DFT results

r2SCAN + Landauer transport run on aluminum at a Σ7 (321)[-111] symmetrical tilt grain boundary in face-centered cubic rhodium, dopant on Rh site, 1.23 dopant atoms/nm² (remark: this method missed its lab check on pure metals' clean boundaries; may not be converged) finished: impurity-induced excess boundary resistance (resistance × area) = -0.008 fΩ m², AR = 0.495 fΩ m², 1 − T̄ (T̄ = mean electron transmission probability) = 53.4 %, area-normalised Landauer conductance, G/A = 1.078 ×10¹⁵ S/m²
PBEsol + Landauer transport run on interstitially dissolved C at the Σ3 (112)[1-10] symmetric tilt grain boundary in CsCl-type RuAl, areal solute density 2.29 atoms/nm² (remark: the same calculation in r2SCAN missed its lab check on pure metals' clean boundaries) finished: impurity-induced excess boundary resistance (resistance × area) = 0.197 fΩ m², AR = 0.819 fΩ m², 1 − T̄ (T̄ = mean electron transmission probability) = 52.8 %, area-normalised Landauer conductance, G/A = 0.6446 ×10¹⁵ S/m²
LAK + Landauer transport run on O at the 22° (10 -9 -1 7)/(5 -11 6 7) asymmetric GB in hcp Ru, minimum-energy arrangement found, solute density 6.75 atoms nm⁻² (remark: the same calculation in r2SCAN missed its lab check on pure metals' clean boundaries) finished: impurity-induced excess boundary resistance (resistance × area) = 0.267 fΩ m², AR = 0.931 fΩ m², ⟨R⟩ for electrons impinging from the (10 -9 -1 7) grain = 59.2 %, ⟨R⟩ for electrons impinging from the (5 -11 6 7) grain = 60.2 %, area-normalised Landauer conductance, G/A = 0.6414 ×10¹⁵ S/m²
r2SCAN + Landauer transport run on O at the Σ11 (113)[1-10] STGB of Ir (fcc), dopant on Ir site, 8.16 dopant atoms/nm² (remark: this method missed its lab check on pure metals' clean boundaries; the solute changed the boundary's structure; may not be converged) finished: impurity-induced excess boundary resistance (resistance × area) = 0.561 fΩ m², AR = 0.848 fΩ m², 1 − T̄ (T̄ = mean electron transmission probability) = 63.3 %, area-normalised Landauer conductance, G/A = 0.7466 ×10¹⁵ S/m²
LAK + Landauer transport run on N solute at the bcc Mo Σ7 (321)[-111] STGB, interstitial dopant, areal concentration 2.69×10¹⁸ m⁻² (remark: the same calculation in r2SCAN missed its lab check on pure metals' clean boundaries; may not be converged) finished: impurity-induced excess boundary resistance (resistance × area) = 0.144 fΩ m², AR = 0.946 fΩ m², 1 − T̄ (T̄ = mean electron transmission probability) = 52.0 %, area-normalised Landauer conductance, G/A = 0.5499 ×10¹⁵ S/m²
PBEsol + Landauer transport run on Ti at the Σ7 (321)[-111] symmetric tilt grain boundary in fcc Cu, substituting for Cu, 1.05 solute atoms per nm² (remark: the same calculation in r2SCAN missed its lab check on pure metals' clean boundaries; may not be converged) finished: impurity-induced excess boundary resistance (resistance × area) = 0.13 fΩ m², AR = 0.286 fΩ m², 1 − T̄ (T̄ = mean electron transmission probability) = 24.7 %, area-normalised Landauer conductance, G/A = 0.8633 ×10¹⁵ S/m²
r2SCAN + Landauer transport run on W substituting for Ni at the Σ5 (310)[001] symmetric tilt grain boundary in CsCl-type NiAl, 1.29 solute atoms per nm² (remark: this method missed its lab check on pure metals' clean boundaries; may not be converged) finished: impurity-induced excess boundary resistance (resistance × area) = 0.325 fΩ m², AR = 0.900 fΩ m², 1 − T̄ (T̄ = mean electron transmission probability) = 47.4 %, area-normalised Landauer conductance, G/A = 0.5266 ×10¹⁵ S/m²
LDA + Landauer transport run on Σ5 (210) symmetric tilt grain boundary about the [001] axis in L12 Al3Sc, with Ti substituting for Al, areal solute density 0.89 atoms/nm² (remark: the same calculation in r2SCAN missed its lab check on pure metals' clean boundaries; what a magnetic solute adds depends strongly on the functional; the functionals differ on the solute's moment; may not be converged; its magnetic state is unsure) finished: impurity-induced excess boundary resistance (resistance × area) = 0.48 fΩ m², AR = 1.97 fΩ m², 1 − T̄ (T̄ = mean electron transmission probability) = 53.2 %, area-normalised Landauer conductance, G/A = 0.2702 ×10¹⁵ S/m²